DFT results

formula, space group, case, theory, remark, result
amorphous In-Ga-Zn oxide (In:Ga:Zn = 10:1:1), -, "In atom (bonded to 6 O; 3.79 Å from the defect) at an O vacancy holding one H (charge -1; as H on metal; the missing O was bonded to 2 In and 1 Ga; nearest metals In at 1.6 Å, In at 2.1 Å, Ga at 2.4 Å, Zn at 3.6 Å and In at 3.9 Å)", r2SCAN, "such values missed their lab check, which had only other elements; a learned potential made the glass; it may ionize in a larger cell; metals trap two of the electrons, and in HSE06 such forms are almost never as stable as charge +1", ¹¹⁵In C_Q -114 MHz; electric-field-gradient (EFG) asymmetry η 0.60
oxygen vacancy (V_O) in the vicinity of the β-Ga2O3(-201)/amorphous SiO2 interface, -, "1.7 Å into the β-Ga2O3 from interface 1, at a site bonded to 3 Ga", HSE06, one site in one model; a nearby site is lower; a lower state of another sort isn't counted; not converged with the cell's size; this method missed its lab check, "ε(+2/0) − E_VBM(β-Ga2O3) 3.00 eV; transition level below conduction band of β-Ga2O3 (+2/0) 1.20 eV; +2/0 trap level above the valence band edge of amorphous SiO2 3.85 eV; E_C − E_t (+2/0, a-SiO2) 3.63 eV"
trigonal Ta2N, "P-31m, no. 162", Mo(i) diffusion, HSE06 on r2SCAN geometries, not checked against measurements; a hybrid on so coarse a k-mesh is unreliable in a metal, activation energy for migration within the (001) plane 2.12 eV
bare Ru(0001), -, "band of the antisymmetric C-H stretch of CH2 bonded to C and three Ru (one mode per cell) at the reacting site after the step ZnEt* → Zn* + Et* (earlier: ZnEt2 dissociates at its bond to Et), 1.0 nm² cell", PBEsol, not checked against measurements; the product may have lower forms, IR band intensity per simulation cell (electric field along the surface normal) 0.1 km/mol
β-Ga2O3, "C2/m, no. 12", "vacancy–Ti complex (VO–TiGa), on the Ga site with 6 O neighbours at a mean 2.00 Å and the O site with 3 Ga neighbours at a mean 1.87 Å, net spin 1 μB at charge +2 and 0 μB at charge +1, in a metastable form at charge +2", HSE06, one charge is never the lowest (negative U); the pair isn't bound at some charges; the host also self-traps holes; such energies were too low in their lab check, "vertical luminescence energy for valence-band hole capture, initial defect charge +1 0.38 eV; E_abs for hole photoemission to the valence band from q = +2 (vertical) 3.05 eV"
Cu(100) with no preadsorbed species, -, "band of the symmetric N-C stretch of CH3 bonded to N (one mode per cell) at the reacting site after the step SiMe3(NMe2) → SiMe3* + NMe2*, 1.0 nm² cell", rev-vdW-DF2, not checked against measurements; the product may have lower forms, IR band intensity per simulation cell (electric field along the surface normal) 11 km/mol
a-Si:H with 10 at.% H (H12Si108 model), -, "reaction Si-Si + H2S → Si-SH + H-Si of one molecule with one Si-Si bond, at one 2.36 Å bond picked as typical, with the attacked Si bonded to 4 Si, and the leaving Si to 4 Si at angles of 88°, 102° and 111° to the bond", PBE0-D3(BJ) on r2SCAN+rVV10 geometries, the same calculation in r2SCAN+rVV10 missed its lab check on reaction energies; a learned potential made the glass; other bonds change too; some cells of the glass have a lower form, "ΔE_rxn (vs. free molecule + empty glass, negative = favourable) 1.44 eV"
"Si(100)-(2×1), with one H on each dimer atom", -, "band of the bend of SiH bonded to three Si (6 modes per cell) at the reacting site after the step Si-H* + Mo(NtBu)2(NMe2)2 → Si-Mo(NtBu)2(NMe2)* + HNMe2, 1.2 nm² cell", PBEsol, the product may have lower forms, intensity-weighted harmonic frequency ΣI_iω_i/ΣI_i 589 cm-1
the aqueous cleavage of the Si-O bond of Si(OSi(OH)3)F2-OSi(OH)3 (a cluster model of SiO2) by acid hydrolysis with H3O⁺, -, "3 further explicit waters, etchant at 1 mol/L, associative path", PBE0-D3(BJ)/SMD//B3LYP-D4, "this method missed its lab check; the change with temperature is unreliable; probably too high, as the hydronium must stay beside the bond", base-10 logarithm of the per-bond Eyring rate in s⁻¹ at 80 °C and an etchant concentration of 1 mol L⁻¹ -0.5; base-10 logarithm of the per-bond Eyring rate in s⁻¹ at 160 °C and an etchant concentration of 1 mol L⁻¹ 0.1
regular O atom (as a self-trapping site) near the interface of amorphous Al2O3 on amorphous InGaZn4O7, -, "5.6 Å into the amorphous InGaZn4O7 from interface 1, at a site bonded to 1 In + 2 Zn, Fermi level at the VBM of amorphous InGaZn4O7", HISS, one site in one model; not checked against measurements, "formation energy from the neutral site as built, charge +1 -0.32 eV; formation energy from the neutral site as built, charge 0 0.00 eV"
a-In-Zn-O (cation ratio In:Zn = 1:5), -, "Zn atom (bonded to 4 O; 3.78 Å from the defect) at an O vacancy (charge +2; the missing O was bonded to 1 In and 3 Zn; nearest metals Zn at 1.7 Å, Zn at 1.9 Å, Zn at 2.5 Å, In at 2.7 Å and Zn at 3.3 Å)", r2SCAN, "not checked against measurements; a learned potential made the glass; includes a lasting rearrangement of the glass; without the cell's charged background, about 0.2 eV higher per unit of positive charge; with the core hole its sign may differ", initial-state ΔBE(Zn 1s) vs. the Zn mean in the defect-free film 0.23 eV; initial-state ΔBE(Zn 1s) vs. the same atom without the defect 0.45 eV
clean m-HfO2(001), -, "C atom (bonded to 2 H, C and Zn) of intact adsorbed ZnEt2, coverage 0.95 per nm²", HSE06 ΔSCF on r2SCAN+rVV10 geometries, "not checked against measurements; the surface is metastable, as it has a lower form", "ΔBE(C 1s) relative to C bonded to 2 H, C and Zn in gaseous ZnEt2 -0.31 eV"